Simulation summary

Crystal & Space group & Case & Functional & Remark & Substitutional energy [eV] \\
\hline
CaNbRh & P4/nmm, #129 & Zr replacing Ca, 1 in 8 & DFT-PBEsol & - & 0.59 \\
Cd₇ZnSeTe₇ & Cm, #8 & Sb replacing Te (site 3 of 7), 1 in 21 & DFT-r2SCAN & - & 1.76 \\
PtTe & R-3m & As substituting for Te, 1 in 14 & rVV10 & doubtful & 0.31 \\
Ba₂CaF₆ & Immm, #71 & Sr replacing Ba, 1 in 8 & GAM & doubtful: it includes the strain energy of another functional's geometry & -0.03 \\
Cd₄AsSe₂I & I-42m, #121 & Cl replacing Se, 1 in 8 & DFT-PBEsol & - & 0.28 \\
CmSe₂ & P4/nmm, #129 & Br replacing Se (8-fold site), 1 in 16 & DFT-r2SCAN & - & -0.34 \\
Si & Ia-3 & V substituting for Si, 1 in 64 & DFT (LDA) & doubtful: it includes the strain energy of another functional's geometry & 1.64 \\
α-SnO & - & Mn replacing Sn, 1 in 16 & DFT (LDA) & doubtful: it includes the strain energy of another functional's geometry & 1.25 \\
TiPdPb & F-43m & Ga substituting for Pb, 1 in 8 & DFT-r2SCAN & - & -0.24 \\
ordered Hf₀.₅Zr₁.₅Pd & P4mm, #99 & Pt replacing Pd (next to 8 Zr), 1 in 8 & PET-OMAD-S (machine-learned potential) & - & -0.65 \\
HfTiGaC & P-3m1, #164 & Si replacing C (next to 6 Ti), 1 in 8 & r2SCAN+D3(BJ)-ATM & - & 2.84 \\
Ti₃Ta₂C₄ & C2/m, #12 & Mo replacing Ta, 1 in 6 & DFT-PBEsol & - & 0.71 \\
beta-MgMoO₄ & C2/m, #12 & Au replacing Mg (site 2 of 2), 1 in 4 & DFT-PBEsol & - & 7.55 \\
TaCo2Al & Fm-3m & Ru substituting for Co, 1 in 16 & PET-OMat-S (machine-learned potential) & - & -0.21 \\
PdNiSb & F-43m, #216 & Si replacing Sb, 1 in 8 & TPSS & doubtful: it includes the strain energy of another functional's geometry & 0.49 \\
Ba₂HfSe₄ & P2₁/m, #11 & Ta replacing Hf, 1 in 4 & SOGGA11 & doubtful: it includes the strain energy of another functional's geometry & 2.52 \\
Cu₂HgSnSTe₃ & Cm, #8 & Cd replacing Hg, 1 in 4 & WC & doubtful: it includes the strain energy of another functional's geometry & -0.38 \\
Zn₃SeTe₂ & Pmm2, #25 & Bi replacing Te (site 2 of 3), 1 in 8 & DFT-HSE06 & doubtful: it includes the strain energy of another functional's geometry & 2.24 \\
MnHgTe₂ & R-3m, #166 & In replacing Hg, 1 in 7 & optB86b-vdW & doubtful: it includes the strain energy of another functional's geometry & -0.15 \\
ordered Hf₁.₅Zr₀.₅Rh & P4mm, #99 & W replacing Zr, 1 in 4 & DFT-PBEsol & - & 1.09 \\
La₄AgGa & P4/mcc, #124 & Ba replacing La, 1 in 16 & r2SCAN+SOC & - & 0.46 \\
LaAg₂Al₃ & P6/mmm, #191 & Zr replacing La, 1 in 9 & PET-OMAD-S (machine-learned potential) & - & 1.34 \\
4H-SnS2 & P63mc & Rh substituting for Sn, 1 in 8 & r2SCAN+rVV10 & - & 0.56 \\
Sc₈Si₃Te₄Se & R-3m, #166 & Mo replacing Sc (next to 3 Si and 3 Te), 1 in 16 & PET-OMat-S (machine-learned potential) & - & 2.60 \\